Calculations on cluster of 6 Rh atoms on Ru(0001) (lowest-lying isomer found, unreacted with the support) with RPBE (remark: the same calculation in r2SCAN+rVV10 missed its lab check; a larger cell may hold a lower, longer shape) yield an energy to split into adsorbed clusters of 4 and 2 atoms of 1.07 eV.
With DD-PBE0, we obtain for O_i in a melt-quenched a-InGaZnO₄ model, dT/dt = -270 K/ps during the quench (site where it relaxes to a peroxide ion in the 0 charge state, with one O coordinated to Zn at 1.91 and 1.98 Å and the other to Ga at 1.91 Å and Zn at 2.16 Å) (remark: a learned potential made the glass; not checked against measurements, and a related check on crystals missed; one site in one model) a transition level below conduction band (0/-2) of 1.47 eV and a transition level above valence band (0/-2) of 2.14 eV.
Calculations on a loss peak (mostly the scissor of NH2 bonded to Si) in the infrared difference spectrum (after less before, reacting groups only, field normal to the surface, 20 cm-1 line width) of the step N-H* + SiMe3(NMe2) → N-SiMe3* + HNMe2 on low-cristobalite SiO₂(101) (NH₂ coverage: 4.9 nm⁻²) (cell area 1.6 nm²) with r2SCAN+rVV10 (remark: such values missed their lab check in r2SCAN+rVV10; one of several forms of this termination; the product may have lower forms) yield a harmonic wavenumber of 1562 cm-1.
With r2SCAN+rVV10, we obtain for initially clean m-HfO₂(001) with 8.5 HBr/nm² adsorbed (rearranged structure) (1.05 nm² surface cell) (remark: a rebuilt layer, which a real surface needn't reach; from a provisional projection) a mean ICOHP of the intact back bonds to Hf before the modification (surface O bonded to 1 H of the added atoms) of -6.91 eV and a mean ICOHP of the intact back bonds to Hf after the modification (surface O bonded to 1 H of the added atoms) of -4.83 eV.